crystal; symmetry; method; remark; result
trigonal InAl3P3Sb; P3m1; rev-vdW-DF2; -; "second-order elastic constant C13 32.68 GPa; second-order elastic constant C33 142.0 GPa; second-order elastic constant C44 28.55 GPa; ν (Hill average) 0.271; empirical Vickers hardness estimate 5.401 GPa; v_L (polycrystal) 5.701 km s⁻¹"
Ga5AlPAs5; P3m1; DFT (PBEsol); -; "second-order elastic constant C13 31.36 GPa; second-order elastic constant C33 158.3 GPa; second-order elastic constant C44 34.80 GPa; ν (Hill average) 0.251; empirical Vickers hardness estimate 6.502 GPa; v_L (polycrystal) 5.159 km s⁻¹"
tetragonal ordered Mg0.4Zn0.6Se; I-4m2; DFT (PBEsol); -; "second-order elastic constant C13 47.99 GPa; second-order elastic constant C33 77.44 GPa; second-order elastic constant C44 27.77 GPa; ν (Hill average) 0.334; v_L (polycrystal) 4.384 km s⁻¹; S-wave velocity of the polycrystalline material 2.189 km s⁻¹"
tetragonal SnMoO4 (tin molybdenum oxide); I41md; DFT (PBEsol); not the ground state; "second-order elastic constant C13 162.0 GPa; second-order elastic constant C33 430.6 GPa; second-order elastic constant C44 95.49 GPa; largest single-site spin moment (m_max) 1.152 μ_B; ν (Hill average) 0.317; v_L (polycrystal) 7.167 km s⁻¹"
tetragonal CsMg4PAs2; P4/mmm; HSE06 hybrid DFT; -; "second-order elastic constant C13 9.87 GPa; second-order elastic constant C33 42.61 GPa; second-order elastic constant C44 10.35 GPa; ν (Hill average) 0.227; v_L (polycrystal) 4.160 km s⁻¹; S-wave velocity of the polycrystalline material 2.473 km s⁻¹"
InAl5N4P2; R3; DFT (PBEsol); -; "second-order elastic constant C13 57.69 GPa; second-order elastic constant C33 173.3 GPa; second-order elastic constant C44 31.09 GPa; ν (Hill average) 0.311; v_L (polycrystal) 7.210 km s⁻¹; S-wave velocity of the polycrystalline material 3.774 km s⁻¹"
trigonal Ca2SeH2; P-3m1; BEEF-vdW; -; "second-order elastic constant C13 26.03 GPa; second-order elastic constant C33 85.50 GPa; second-order elastic constant C44 33.48 GPa; ν (Hill average) 0.215; v_L (polycrystal) 5.369 km s⁻¹; S-wave velocity of the polycrystalline material 3.234 km s⁻¹"
rhombohedral TlSnI3 (thallium tin iodide); R-3; rVV10; -; "second-order elastic constant C13 16.38 GPa; second-order elastic constant C33 16.71 GPa; second-order elastic constant C44 3.06 GPa; ν (Hill average) 0.457; v_L (polycrystal) 1.922 km s⁻¹; S-wave velocity of the polycrystalline material 0.542 km s⁻¹"
trigonal CsNaMg2Sb2 (cesium sodium magnesium antimonide); P-3m1; HSE06 hybrid DFT; -; "second-order elastic constant C13 9.42 GPa; second-order elastic constant C33 35.87 GPa; second-order elastic constant C44 12.77 GPa; ν (Hill average) 0.232; v_L (polycrystal) 3.439 km s⁻¹; S-wave velocity of the polycrystalline material 2.030 km s⁻¹"
LaSH; P-6m2; DFT-LDA; -; "second-order elastic constant C13 41.28 GPa; second-order elastic constant C33 174.8 GPa; second-order elastic constant C44 50.97 GPa; ν (Hill average) 0.244; v_L (polycrystal) 5.517 km s⁻¹; S-wave velocity of the polycrystalline material 3.212 km s⁻¹"
rhombohedral ZnAlSbTe; R3m; DFT (PBEsol); -; "second-order elastic constant C13 28.92 GPa; second-order elastic constant C33 99.05 GPa; second-order elastic constant C44 23.60 GPa; ν (Hill average) 0.282; v_L (polycrystal) 4.196 km s⁻¹; S-wave velocity of the polycrystalline material 2.313 km s⁻¹"
hexagonal ZrSiC2; P63mc; DFT (PBEsol); -; "second-order elastic constant C13 125.2 GPa; second-order elastic constant C33 252.2 GPa; second-order elastic constant C44 17.59 GPa; ν (Hill average) 0.377; v_L (polycrystal) 7.060 km s⁻¹; S-wave velocity of the polycrystalline material 3.136 km s⁻¹"
tetragonal intermetallic PdAuAgIn; I-4m2; HISS; -; "second-order elastic constant C13 123.3 GPa; second-order elastic constant C33 138.4 GPa; second-order elastic constant C44 59.32 GPa; ν (Hill average) 0.404; v_L (polycrystal) 3.557 km s⁻¹; S-wave velocity of the polycrystalline material 1.426 km s⁻¹"
rhombohedral Ba3Zn3SbAs2H3; R3; DFT (PBEsol); -; "second-order elastic constant C13 27.40 GPa; second-order elastic constant C33 65.06 GPa; second-order elastic constant C44 39.96 GPa; ν (Hill average) 0.212; v_L (polycrystal) 4.082 km s⁻¹; S-wave velocity of the polycrystalline material 2.467 km s⁻¹"
Na2RbPS4; I-42m; DFT (PBEsol); -; "second-order elastic constant C13 14.85 GPa; second-order elastic constant C33 29.45 GPa; second-order elastic constant C44 9.14 GPa; ν (Hill average) 0.323; v_L (polycrystal) 3.949 km s⁻¹; S-wave velocity of the polycrystalline material 2.019 km s⁻¹"
SrMg5P4; P-3m1; r2SCAN meta-GGA; -; "second-order elastic constant C13 29.84 GPa; second-order elastic constant C33 111.1 GPa; second-order elastic constant C44 37.71 GPa; ν (Hill average) 0.264; v_L (polycrystal) 6.477 km s⁻¹; S-wave velocity of the polycrystalline material 3.668 km s⁻¹"
tetragonal Sr2PtH4 (strontium platinum hydride); I4/mmm; optB88-vdW; -; "second-order elastic constant C13 25.02 GPa; second-order elastic constant C33 89.22 GPa; second-order elastic constant C44 18.58 GPa; ν (Hill average) 0.268; v_L (polycrystal) 3.637 km s⁻¹; S-wave velocity of the polycrystalline material 2.049 km s⁻¹"
trigonal TlCdRhI6 (thallium cadmium rhodium iodide); P312; DFT (PBEsol); -; "second-order elastic constant C13 12.31 GPa; second-order elastic constant C33 17.37 GPa; second-order elastic constant C44 8.21 GPa; ν (Hill average) 0.340; v_L (polycrystal) 2.122 km s⁻¹; S-wave velocity of the polycrystalline material 1.046 km s⁻¹"
InScMo2O8; P-3m1; DFT (PBEsol); -; "second-order elastic constant C13 19.50 GPa; second-order elastic constant C33 37.81 GPa; second-order elastic constant C44 12.51 GPa; ν (Hill average) 0.301; v_L (polycrystal) 4.015 km s⁻¹; S-wave velocity of the polycrystalline material 2.140 km s⁻¹"
tetragonal RbK2OCl; P4/mbm; r2SCAN meta-GGA; -; "second-order elastic constant C13 12.12 GPa; second-order elastic constant C33 50.84 GPa; second-order elastic constant C44 10.14 GPa; ν (Hill average) 0.269; v_L (polycrystal) 3.788 km s⁻¹; S-wave velocity of the polycrystalline material 2.130 km s⁻¹"
RbKS; P42/mmc; DFT (PBEsol); -; "second-order elastic constant C13 11.36 GPa; second-order elastic constant C33 33.47 GPa; second-order elastic constant C44 6.83 GPa; ν (Hill average) 0.305; v_L (polycrystal) 3.504 km s⁻¹; S-wave velocity of the polycrystalline material 1.857 km s⁻¹"
tetragonal InGa2Al2Sb5 (indium gallium aluminum antimonide); I-4m2; r2SCAN meta-GGA; -; "second-order elastic constant C13 38.33 GPa; second-order elastic constant C33 81.21 GPa; second-order elastic constant C44 38.19 GPa; ν (Hill average) 0.257; empirical Vickers hardness estimate 4.613 GPa; v_L (polycrystal) 4.310 km s⁻¹"
hexagonal FrScTe2 (francium scandium telluride); P63/mmc; HSE06 hybrid DFT; -; "second-order elastic constant C13 18.47 GPa; second-order elastic constant C33 63.32 GPa; second-order elastic constant C44 18.59 GPa; ν (Hill average) 0.256; v_L (polycrystal) 3.045 km s⁻¹; S-wave velocity of the polycrystalline material 1.745 km s⁻¹"
trigonal NaLiNb2S4 (sodium lithium niobium sulfide); P-3m1; optB88-vdW; -; "second-order elastic constant C13 40.07 GPa; second-order elastic constant C33 144.0 GPa; second-order elastic constant C44 49.86 GPa; ν (Hill average) 0.227; v_L (polycrystal) 6.177 km s⁻¹; S-wave velocity of the polycrystalline material 3.671 km s⁻¹"